Calculated properties

harmonic transition-state theory on optB88-vdW//rev-vdW-DF2 run on Ta(NH₂)F* → TaF* + NH₂* on the N-terminated ε-TaN(101̄1) surface (remark: the same calculation in rev-vdW-DF2 missed its lab check on barriers) finished: log10 k_fwd (s⁻¹) at 200 °C = 6.1, log10 k_fwd (s⁻¹) at 300 °C = 7.3, log10 k_fwd (s⁻¹) at 400 °C = 8.1, log10 of the reverse reaction rate per site in s⁻¹ at unit coverages and 300 °C = 6.4
harmonic transition-state theory on r2SCAN+rVV10//rev-vdW-DF2 run on surface reaction MoO(OH)Br₂(ad) → MoOBr₂(ad) + OH(ad) on Si-terminated MoSi₂(101̄1) (hexagonal phase) (remark: the same calculation in rev-vdW-DF2 missed its lab check on barriers) finished: log10 k_fwd (s⁻¹) at 200 °C = 7.2, log10 k_fwd (s⁻¹) at 300 °C = 8.2, log10 k_fwd (s⁻¹) at 400 °C = 8.9, log10 of the reverse reaction rate per site in s⁻¹ at unit coverages and 300 °C = 0.7
harmonic transition-state theory on rev-vdW-DF2 run on the reaction SiH* → H* + Si* on Ni/Si-terminated NiSi(010) (axes b < a < c) (remark: this method missed its lab check on barriers) finished: log10 k_fwd (s⁻¹) at 200 °C = 11.6, log10 k_fwd (s⁻¹) at 300 °C = 11.8, log10 k_fwd (s⁻¹) at 400 °C = 12.0, log10 of the reverse reaction rate per site in s⁻¹ at unit coverages and 300 °C = 11.0
harmonic transition-state theory on RPBE//rev-vdW-DF2 run on reaction AlH3(N(CH3)3)* → AlH2(N(CH3)3)* + H* on Al-terminated θ-CuAl2(001) finished: log10 k_fwd (s⁻¹) at 200 °C = 6.9, log10 k_fwd (s⁻¹) at 300 °C = 8.0, log10 k_fwd (s⁻¹) at 400 °C = 8.9, log10 of the reverse reaction rate per site in s⁻¹ at unit coverages and 300 °C = 9.3, log10 of the reaction probability per gas-surface collision at 300 °C = -1.2